First-principles data

| crystal | system | functional | remark | EB(C 1s) (adsorbate-free surface E_vac = 0, calibrated to one experimental line) [eV] |
|---|---|---|---|---|
| amorphous SiO2 after drying, with 1.4 free OH/nm² and exposed, strained Si centers | C atom (bonded to 2 H, C and Ru, and to Si of the surface) of intact adsorbed (2,4-dimethylpentadienyl)(ethylcyclopentadienyl)ruthenium, areal coverage of 0.69 per square nanometer | r2SCAN ΔSCF on r2SCAN+rVV10 geometries | its lab check passed, but had no case like this; one small patch, and a learned potential made the glass; the surface is metastable, as it has a lower form | 290.89 |
| Si(100)-(2×1), with one OH and one H on each dimer, and every OH on the same side of the row | C atom (in C6H16HfN2; bonded to 2 H, N and C; one of 2 alike) of the adsorbed product of the step O-H* + O-Hf(NEtMe)3* → (O)2Hf(NEtMe)2* + HNEtMe (earlier: Hf(NEtMe)4 binds at O-H and loses NEtMe as HNEtMe), coverage 0.85 per nm² | PBEsol ΔSCF on r2SCAN+rVV10 geometries | its lab check passed, but had no case like this; the product may have lower forms | 290.28 |